Sn₈AuPd in C222, no. 21, (001) biaxial strain, ε = -1.5% | DFT (PBEsol) | lattice constant a: 6.404 Å | lattice constant b: 11.41 Å | lattice constant c: 6.517 Å | density: 8.743 g/cm³ | mean distance to the nearest neighbour: 2.787 Å | shortest distance from Sn to its first shell of neighbours: 2.778 Å
AlAg in Pm, no. 6, (001) biaxial strain, ε = +3% | DFT (PBEsol) (remark: doubtful) | energy relative to the unstrained cell: 13.41 meV/atom
MoSbI in P6̄m2, no. 187 | rev-vdW-DF2 | formation energy: 0.18 eV/atom
ordered Ta₁.₅Nb₁.₅CP₂ in P3̄m1, no. 164 | MACE-MPA-0 (machine-learned potential) | shear modulus (Hill average): 67.51 GPa | Young's modulus (Hill average): 179.0 GPa | elastic constant C11: 313.0 GPa | elastic constant C12: 132.2 GPa | elastic constant C13: 133.4 GPa | elastic constant C33: 180.7 GPa
cubic ZrCaO₃ | GW (G₀W₀@PBE) | calculated smallest direct gap: 5.337 eV
ReB₂ in Pmmn, no. 59 | DFT (r2SCAN) | density: 12.54 g/cm³ | mean distance to the nearest neighbour: 1.941 Å | lattice constant a: 2.899 Å | lattice constant b: 4.617 Å | lattice constant c: 4.114 Å | mean distance from the Re site to its 8 nearest neighbours: 2.252 Å [experiment: ReB2 (hexagonal, P63/mmc): density 12.68 g/cm³ (theoretical density)]
AuAl2 in P-3m1 | PET-OMat-S (machine-learned potential) | shear modulus (Hill average): 41.29 GPa | Young's modulus (Hill average): 108.5 GPa | elastic constant C11: 116.7 GPa | elastic constant C12: 64.95 GPa | elastic constant C13: 82.95 GPa | elastic constant C33: 238.4 GPa
Nb5C2N3 in R-3m, -1.2% biaxial strain in the (0001) plane | SevenNet-l3i5 (machine-learned potential) | volume: 11.1 Å³/atom
Al₄RhIr₃ in Im3̄m, no. 229 | PET-OMat-S (machine-learned potential) | volume: 13.7 Å³/atom
InGaAsSb in R3m, on the lattice of InGaPSb | DFT (PBE) | density of states within about 0.2 eV of the Fermi level: 0.114 states/eV per atom
WSeTe, two-dimensional crystal, uniaxial Δa/a0 = +3%, with a the shortest lattice vector | vdW-DF2 | density of states within about 0.2 eV of the Fermi level: 0.182 states/eV per atom | energy relative to the unstrained cell: 5.758 meV/atom | uniaxial stress, positive in tension: 1.756 N/m
ordered Ti₀.₅Zr₀.₅N in P6̄m2, no. 187, (101̄0) biaxial strain, ε = +2% | DFT (LDA) | density of states within about 0.2 eV of the Fermi level: 0.297 states/eV per atom | mean Fermi velocity: 5.066 10⁵ m/s | energy relative to the unstrained cell: 15.17 meV/atom | mean in-plane stress, positive in tension: 11.56 GPa
Sn₃SSeTe in P3m1, no. 156 | DFT (PBEsol) | formation energy: -0.39 eV/atom
ordered SnS₀.₂₅Se₀.₂₅Te₀.₅ in C2/m, no. 12 | DFT (PBE) | volume: 29.4 Å³/atom
Fe₄YBa₂O₈ in Cmmm, no. 65 | PBE+U | magnetic moment: 0.07 μB/atom
Mo₃Ti₂NbN₆ in P3m1, no. 156 | DFT (r2SCAN) | volume: 10.0 Å³/atom
ordered CuInS₁.₅Se₀.₅ in C2, no. 5, (001) biaxial strain, ε = -1.5% | hybrid DFT (HSE06) | calculated smallest direct gap: 0.740 eV [experiment: CuInS1.5Se0.5 (alloy, I-42d): band gap 1.3 eV (film, spray pyrolysis)]
Pd in Fm-3m | DFT (PBEsol) | elastic constant C44: 76.54 GPa [experiment: C44 71.73 GPa (cubic, single crystal, 300 K)]
VZrHf₂O₈ in Cmmm, no. 65 | PET-OMat-S (machine-learned potential) | bulk modulus: 205 GPa
HfTiVN3 in P3m1 | DFT (PBEsol) | volume: 9.7 Å³/atom
Nb₂SrSn₃O₉ in P3̄m1, no. 164 | MACE-MPA-0 (machine-learned potential) | volume: 16.4 Å³/atom
Li₇AgO₄ in Cm, no. 8 | LAK | electron effective mass: 0.76 m_e
Co2Pd2SiGe in P3m1 | PBE+rVV10L | density of states within about 0.2 eV of the Fermi level: 0.654 states/eV per atom
GeSb₂S₄, two-dimensional crystal, keeping the GeSb₂Se₄ lattice | rev-vdW-DF2 (remark: doubtful) | work function: 5.43 eV
Sn₅Ge₇ in Cm, no. 8 | BLYP | calculated band gap: 0.00 eV
3C-SiC in F4̄3m, no. 216 | DFT (LDA) (remark: doubtful: it includes the strain energy of another functional's geometry) | energy relative to the P3m1 structure: -0.21 meV/atom
Nb₂AlLaO₈ in C2, no. 5 | DFT (PBE) | calculated smallest direct gap: 3.256 eV
La3NbO7 in Cmcm | DFT (PBEsol) (remark: doubtful) | electron effective mass: 1.44 m_e
RuTiBa₂O₆ in P4/mmm, no. 123, (100) biaxial strain, ε = +1% | DFT (PBE) | density of states within about 0.2 eV of the Fermi level: 0.382 states/eV per atom | spin polarisation near the Fermi level: 18.36 % | energy relative to the unstrained cell: 1.941 meV/atom | mean in-plane stress, positive in tension: 2.559 GPa
Al₂InScO₆ in R3, no. 146, (101̄0) biaxial strain, ε = -1% | SevenNet-0 (machine-learned potential) | volume: 10.2 Å³/atom
ordered Mg₀.₅Zn₀.₅Cl₂ in C2/m, no. 12, (100) biaxial strain, ε = -0.8% | HSE06@PBE | calculated band gap: 5.91 eV
ordered In₀.₅Ga₀.₃₇₅Al₀.₁₂₅N in Pm, no. 6 | PET-OMat-S+D3(BJ) (machine-learned potential) (remark: without LO-TO splitting) | highest zone-center phonon: 736 cm-1